At the ωB97M-V/SMD//B3LYP-D4 with no outer waters level, aqueous [Ru(C5H7O2)(OH)(H2O)3] (octahedral, singlet, ligand bound by 2 carbonyl O; ligand, in any protonation state: acetylacetonate) shows a Ru partial atomic charge (IAO) of 0.87 e, an intrinsic atomic orbital charge on the acetylacetonate ligand of -0.57 e, an IAO partial charge of the OH ligand of -0.69 e, an IAO charge per coordinated H2O (avg.) of 0.13 e and a partial charge on the most positive H atom from intrinsic atomic orbital analysis of 0.429 e.